Calculated properties

crystal & space group & system & theory & result \\
\hline
MnTiSrBaO$_{6}$ & Pmmm & - & MACE-MPA-0 (machine-learned potential) & atomic volume 12.4 Å3/atom \\
NiPdGe$_{2}$ & P2$_{1}$/m & (010) surface, d$_{slab}$ = 3.6 Å & PBE & specific surface energy 0.98 J/m^2 \\